Calculated properties

rearranged form of fluorinated α-Al2O3(1-102), with terminal F and bridging F, after replacing 2.5 O per nm² by 2 F each, removal of one surface atom as AlF3(g), 1.22 nm² cell by RPBE//r²SCAN+rVV10 (remark: not checked against measurements; a rebuilt layer, which a real surface needn't reach; an upper bound) → E$_{removal}$ (easiest site found, any ligands from the surface) 2.08 eV
amorphous In2O3, O atom (bonded to 3 In; to 4 In without the defect; 3.49 Å from the defect) at interstitial H (charge -1; as a hydroxyl; nearest metals In at 2.5 Å, In at 2.6 Å, In at 2.8 Å, In at 2.9 Å and In at 3.3 Å) by LAK on r²SCAN geometries (remark: such values missed their lab check; a learned potential made the glass; it may ionize in a larger cell; metals trap two of the electrons, and in HSE06 such forms are almost never as stable as charge +1) → electric quadrupole coupling constant C_Q of the O-17 nucleus 4.32 MHz
β-Ga$_2$O$_3$ (010) surface without adsorbates, C atom (in C6H16NSi; bonded to H, N and 2 C; C-N 1.52 Å, C-C 1.53 Å) of reacted SiH3(NiPr2) (split into C6H16NSi (on Ga and O) and H (on Ga)), coverage 0.73 per nm² by HSE06 ΔSCF on r²SCAN+rVV10 geometries (remark: not checked against measurements; the surface is metastable, as it has a lower form; other products may be lower) → core-level C 1s binding-energy shift (relative to C bonded to H, N and 2 C in gaseous SiH3(NiPr2)) 0.38 eV
ZrHfO$_4$ (Pc, #7), C–Sr defect pair (C$_{\mathrm{O}}$–Sr$_{\mathrm{Hf}}$), polar orthorhombic phase, Hf and Zr in alternate (001) planes, charge -2, at a 4-fold site of O, C1 symmetry, local vibrational mode: the only one, an asymmetric Zr-C-Hf stretch by RPBE at r²SCAN's lattice (remark: its lab check passed, but had no case like this) → ω$_{harm}$ 866 cm^-1
gas-phase dissociation BMe2(CH2SiMe3) → BMe2 + CH2SiMe3 by ωB97M-V//ωB97X-D3(BJ) (remark: not checked against measurements) → energy required to break the bond at T = 0 K 4.57 eV
SiHF(ads) on Ir(100) by r²SCAN+rVV10//rev-vdW-DF2 (remark: the same calculation in rev-vdW-DF2 missed its lab check) → formation energy relative to HF(g), SiH$_4$(g) and H$_2$(g) -3.47 eV
clean TiN(100), one impact of a neutral 15 eV Ar atom, incident along the normal, aimed at a point 0.1 Å from the highest atom, which is N, on a line that passes 0.10 Å from N at the top and 0.10 Å from Ti 2.2 Å below the top, slab at 0 K, at the moment of the greatest force on the projectile by r²SCAN molecular dynamics (remark: one trajectory, not a mean) → force on the incident particle 16.2 eV/Å, nearest-neighbour projectile–N separation d$_{NN}$ 1.78 Å, depth of the incident particle beneath the highest host atom (negative when above) -1.02 Å, projectile kinetic energy 0.05 eV
bare Ge(100) in the p(2×2) buckled-dimer reconstruction, surface Ge atom (bonded to 3 Ge, and to Cl of the adsorbate; 0.5 Å below the adsorbate-free surface's top heavy atom; one of 2 alike) beside the adsorbed product of the step MoO2Cl* → MoO2* + Cl* (earlier: MoO2Cl2 dissociates at its bond to Cl), coverage 0.78 per nm² by r²SCAN ΔSCF on r²SCAN+rVV10 geometries (remark: its lab check passed, but had no case like this; a 3p hole stands in for the 3d one; the product may have lower forms) → Ge 3d5/2 BE (vs. E$_{vac}$ of the adsorbate-free surface, one-point calibration to experiment) 34.32 eV, germanium 3d5/2 core-electron binding energy shift (ΔCEBE) from the same level in the substrate 0.52 eV, initial-state component of the Ge 3d5/2 binding energy shift with respect to the substrate line 0.30 eV, ΔBE_final(Ge 3d5/2) vs. substrate peak 0.22 eV
HfO$_2$:(Ba,Nb) in the polar Pca2₁ phase, on 6.25% and 12.5% of cation sites respectively, stress-free, one quasi-random Hf26Nb4Ba2O64 cell, uniform polarization reversal with the polar and spacer layers swapping roles by r²SCAN+rVV10 (remark: not checked against measurements) → switching barrier E$_b$ 54.8 meV per formula unit, ΔE(reversed − initial), same dopant site occupancy -5.2 meV per formula unit, c-axis spontaneous polarization, half the polarization change on switching 49.7 μC cm⁻²
monoclinic HfO$_2$, S–Ti defect pair (S$_{\mathrm{O}}$–Ti$_{\mathrm{Hf}}$), charge -1, spin 1/2, on the O site with 3 Hf at a mean 2.08 Å, about C1 symmetry, nucleus: Ti with 5 O at 1.91 to 2.20 Å and 1 S at 2.31 Å, part of the defect and with the most spin by DD-PBE0 on HSE06 geometries (remark: transition-metal guests' couplings missed their lab check; much of the isotropic part may be the PAW potential's error; the orbital term is left out, and may be large) → isotropic hyperfine parameter a for ⁴⁷Ti 33.7 MHz
GaP, N–H defect pair (N$_{\mathrm{P}}$–H$_{\mathrm{i}}$), charge 0, C3v symmetry, local vibrational mode: the highest of 4, mainly a stretch of N-H by r2SCAN meta-GGA → ω$_{harm}$ 2841 cm^-1, harmonic frequency calculated in the 64-atom host supercell with one k-point 2847 cm^-1, harmonic vibrational frequency of the deuterated defect (H → D) 2076 cm^-1, localised-mode wavenumber in the harmonic approximation for ¹⁵N rather than ¹⁴N on the defect's N site 2835 cm^-1
GaN (P63mc), Cd on Ga's site at the perfect basal screw dislocation, Burgers vector 1/3⟨11-20⟩, line along ⟨11-20⟩, core structure: shuffle set, in the middle of a six-membered ring, one defect per 12.7 Å of line by r2SCAN meta-GGA → nearest-neighbor distance of Cd in bulk, q = -1 2.18 Å, q_Löwdin(Cd), bulk, defect charge -1 1.54 e